Calculated properties

When the reaction Co(CO)2* → Co(CO)* + CO* on Al/Co-terminated CoAl(110) precovered with 6.6 CO per nm² (0.91 nm² cell) is calculated with rev-vdW-DF2 (remark: this method missed its lab check on clean surfaces' barriers; the program warned about an electronic state; the layer rearranges into a higher form than its reference, and a lower one may exist), the activation barrier from the adsorbed reactant is 0.87 eV.

We ran rev-vdW-DF2 on the surface reaction CH3CH2OH_ads → CH3CH2O_ads + H_ads on Rh(111) with 3.0 × 10¹⁴ cm⁻² of preadsorbed PF3 (lateral cell area: 1.01 nm²) (remark: this method missed its lab check on clean surfaces' barriers) and found that its activation barrier from the adsorbed reactant is 0.84 eV, its reverse activation barrier from the separately adsorbed products is 1.04 eV and its energy of the transition state less that on the clean surface, both relative to the gas is -0.07 eV.

When the reaction CH3CH(CH3)NH* → CH3CH(CH3)N* + H* on Al-terminated Ni2Al3(10-11) is calculated with rev-vdW-DF2 (remark: this method missed its lab check), the activation barrier from the adsorbed reactant is 1.54 eV.

When CHC(O)CCHO(a) → CHCC(CH)O(a) + O(a) on the Ir(100) facet is calculated with RPBE//rev-vdW-DF2 (remark: the barrier may be too low, as DFT didn't follow the whole path), the activation barrier from the adsorbed reactant is 1.07 eV.

When the reaction Ru(cymene)(chd)* → Ru(cymene)* + chd* on Ru(10-11) (chd: 1,3-cyclohexadiene, cymene: p-cymene) is calculated with RPBE//rev-vdW-DF2 (remark: the path may rise further; only an estimate, as no saddle converged; the reactant is unbound in this method, so this means little), the activation barrier from the adsorbed reactant is 1.08 eV.

When the reaction SiHCl3* → SiHCl2* + Cl* on Co/Si-terminated CoSi(100) precovered with 1.9 (EtCp) per nm² (1.56 nm² cell) is calculated with rev-vdW-DF2 (remark: this method missed its lab check on clean surfaces' barriers; it may split as it lands; DFT didn't follow the whole path), the activation barrier from the adsorbed reactant is 0.22 eV.

When SiHCl3(ads) → SiHCl2(ads) + Cl(ads) on CoSi2(111) (Si termination, Si precoverage 16.1 nm⁻²) (lateral cell area: 1.12 nm²) is calculated with RPBE//rev-vdW-DF2 (remark: the reactant is unbound in this method, so this means little), the activation barrier from the adsorbed reactant is 1.04 eV.

When the reaction Si3H8* → SiH3SiH2* + SiH3* on Si-terminated HfSi(210) (axes b < c < a) is calculated with rev-vdW-DF2 (remark: this method missed its lab check; an adsorbate has partly split), the activation barrier from the adsorbed reactant is 0.08 eV.

When the reaction Al(N(CH3)2)3* → Al(N(CH3)2)2* + N(CH3)2* on Al-terminated θ-CuAl2(001) precovered with 2.2 Me-amd per nm² (1.83 nm² cell, Me-amd: N,N'-dimethylacetamidinate) is calculated with optB88-vdW//rev-vdW-DF2 (remark: the same calculation in rev-vdW-DF2 missed its lab check on clean surfaces' barriers; the layer rearranges into a higher form than its reference, and a lower one may exist; the layer has a lower arrangement that the search missed), the activation barrier from the adsorbed reactant is 1.17 eV.

We ran RPBE//rev-vdW-DF2 on the reaction H2* → 2 H* on Si-terminated tetragonal WSi2(112) precovered with 14.5 Si per nm² (lateral cell area: 1.24 nm²) (remark: the surface itself rearranges; the layer rearranges into a lower form than its reference; an adsorbed state may be short-lived; the search may have missed a lower arrangement of the layer) and found that its activation barrier from the adsorbed reactant is 0.63 eV.

When SiH2Cl2* → SiH2Cl* + Cl* on F-precovered, Si-terminated NbSi2(10-12) (16.3 F/nm²) (lateral cell area: 1.53 nm²) is calculated with rev-vdW-DF2 (remark: this method missed its lab check on clean surfaces' barriers; the surface itself rearranges; the layer rearranges into a lower form than its reference; it may split as it lands; the layer has a lower arrangement that the search missed; the barrier may be far too high, as the path may not begin at the reactant's lowest pose; counts from the reactant's rearranged layer; the top may be too high, as its layer is in a higher form than the reactant's; may include a further rebuilding of the surface), the activation barrier from the adsorbed reactant is 5.45 eV.

We ran RPBE//rev-vdW-DF2 on SiHCl3(ads) → SiHCl2(ads) + Cl(ads) on Si-terminated IrSi(011), axes b < a < c, at an Ir precoverage of 19.1 nm⁻² (lateral cell area: 1.57 nm²) (remark: the surface itself rearranges; it may split as it lands; the saddle is mainly another motion than the bond's breaking; the reactant is unbound in this method, so this means little) and found that its activation barrier from the adsorbed reactant is 0.54 eV.

When the reaction Ni(Me-amd)* → Ni* + Me-amd* on Al-terminated NiAl(100) (Me-amd: N,N'-dimethylacetamidinate) is calculated with RPBE//rev-vdW-DF2 (remark: an earlier saddle may be higher), the activation barrier from the adsorbed reactant is 0.50 eV.

When the reaction Si3H8* → SiH3SiH2* + SiH3* on Si-terminated PtSi(011) (axes b < a < c) precovered with 3.8 CH2CHCH2 per nm² (lateral cell area: 1.58 nm²) is calculated with rev-vdW-DF2 (remark: this method missed its lab check on clean surfaces' barriers; the layer rearranges into a higher form than its reference, and a lower one may exist; a lower path, on which other bonds change too, may exist), the activation barrier from the adsorbed reactant is 2.24 eV, the reverse activation barrier from the separately adsorbed products is 3.01 eV and the energy of the transition state relative to the gas-phase reactant is 1.75 eV.

We ran RPBE//rev-vdW-DF2 on the reaction HCOOH* → HCO* + OH* on Mo(321) precovered with 1.8 acac per nm² (1.67 nm² cell, acac: acetylacetonate) (remark: the layer has a lower arrangement that the search missed) and found that its activation barrier from the adsorbed reactant is 0.53 eV and its reverse activation barrier from the separately adsorbed products is 2.06 eV.

When the reaction Mo(N(CH3)2)2N* → Mo(N(CH3)2)2* + N* on Mo/N-terminated β-Mo2N(001) is calculated with r2SCAN+rVV10//rev-vdW-DF2 (remark: the same calculation in rev-vdW-DF2 missed its lab check), the activation barrier from the adsorbed reactant is 1.51 eV.

When the reaction HfCp2(NH)Cl* → HfCp2NCl* + H* on Hf/N-terminated HfN(100) is calculated with r2SCAN+rVV10//rev-vdW-DF2 (remark: the same calculation in rev-vdW-DF2 missed its lab check; the barrier may be too low, as DFT didn't follow the whole path; the barrier may be far too high, as the path may not begin at the reactant's lowest pose), the activation barrier from the adsorbed reactant is 1.67 eV.

When CH3CH(CH2)NCHCH* → CH3C(CH2)NCHCH* + H* on the Ni/Si-terminated NiSi(010) surface (lattice parameters b < a < c) is calculated with r2SCAN+rVV10//rev-vdW-DF2 (remark: the same calculation in rev-vdW-DF2 missed its lab check), the activation barrier from the adsorbed reactant is 0.93 eV.

We ran optB88-vdW//rev-vdW-DF2 on the decomposition of CHOH* into HCO* and H* over the Mo/Si-terminated (110) facet of MoSi2 in its tetragonal phase (remark: the same calculation in rev-vdW-DF2 missed its lab check) and found that its activation barrier from the adsorbed reactant is 0.45 eV.

We ran optB88-vdW//rev-vdW-DF2 on the reaction Ti(N(CH3)2)2Cl2* → Ti(N(CH3)2)2Cl* + Cl* on Al-terminated Al3Ti(110) precovered with 8.6 Cl per nm² (lateral cell area: 1.4 nm²) (remark: the same calculation in rev-vdW-DF2 missed its lab check on clean surfaces' barriers; the surface itself rearranges; the layer rearranges into a higher form than its reference, and a lower one may exist; may include a further rebuilding of the surface; the layer is metastable; only an estimate, as no saddle converged) and found that its activation barrier from the adsorbed reactant is 1.71 eV and its energy of the transition state relative to the gas-phase reactant is 0.82 eV.

When the reaction cyclo[CH2CH2CHCHCH]* → CpH* + H* on Si-terminated ZrSi2(021) (axes c < a < b) is calculated with RPBE//rev-vdW-DF2, the activation barrier from the adsorbed reactant is 1.19 eV.

When Al(C2H5)Cl* dissociating to Al(C2H5)* + Cl* on Al/Cu-terminated η2-CuAl(001) (b < c < a) is calculated with r2SCAN+rVV10//rev-vdW-DF2 (remark: the same calculation in rev-vdW-DF2 missed its lab check), the activation barrier from the adsorbed reactant is 0.62 eV.